Q: What does GGA-PBE give for wurtzite SiGe?
A: The bulk elastic modulus is 75 GPa.

Q: What does GGA-PBEsol give for Cs₄CdAsP (R3m)?
A: The bulk elastic modulus is 13 GPa.

Q: What does SevenNet-0+D3(BJ) (machine-learned potential) give for Zn₄Si₃GeN₈ (P1)?
A: The bulk elastic modulus is 197 GPa.

Task: estimate the GGA-PBE result for Ag (Fm3̄m).
Answer: bulk elastic modulus 93 GPa
When it is measured, the bulk modulus is 101 GPa (fcc, 298 K).

Q: What does MACE-MPA-0 (machine-learned potential) give for HfZr₃W₂N₆ (P3̄m1)?
A: The bulk elastic modulus is 258 GPa.

Task: estimate the vdW-DF-C09 result for BN (P6̄m2).
Answer: bulk elastic modulus 165 GPa
In experiments on BN (c-BN, F-43m), the bulk modulus is 377 GPa.

Task: estimate the GGA-PBEsol result for MgF2 (P42/mnm) (on the lattice of MnF2).
Answer: bulk elastic modulus 41 GPa
As measured, unstrained MgF2 (tetragonal, P42/mnm) has a bulk modulus of 101.32 GPa.

Task: estimate the GGA-PBE result for AuZn₃ (Pm3̄m).
Answer: bulk elastic modulus 95 GPa

Task: estimate the SevenNet-0 (machine-learned potential) result for wurtzite ZnSe.
Answer: bulk elastic modulus 58 GPa
In experiments on ZnSe (F-43m), the bulk modulus is 59 GPa (polycrystal, 298 K).

Q: What does PBE+D3(BJ) give for Ti₂S₃Se (P3m1)?
A: The bulk elastic modulus is 43 GPa.

Task: estimate the PET-OMAD-S (machine-learned potential) result for Nb₂NPO (P2/m).
Answer: bulk elastic modulus 149 GPa

Task: estimate the PBE+D3(BJ) result for BiPSTe2 (R3m).
Answer: bulk elastic modulus 42 GPa

Q: What does rigid-ion Morse (force field) give for FeAlO₃ (R32)?
A: The bulk elastic modulus is 253 GPa.

Q: What does GGA-PBEsol give for B3 ZnO?
A: The bulk elastic modulus is 147 GPa.
Experimentally, ZnO (wurtzite, P63mc) has a bulk modulus of 139.4 GPa.

Q: What does PET-OMat-S (machine-learned potential) give for YAu₃ (Pm3̄m)?
A: The bulk elastic modulus is 111 GPa.

Q: What does PET-OMat-S (machine-learned potential) give for LaRuFe₂O₆ (R3)?
A: The bulk elastic modulus is 143 GPa.